At the r2SCAN-D4//PBE0-D3(BJ) level, the gas-phase reaction MoCp(CO)2(NO) → Mo(CO)2(NO) + Cp (remark: not checked against measurements) shows a bond dissociation enthalpy (BDE) at 298 K of 471.7 kJ/mol.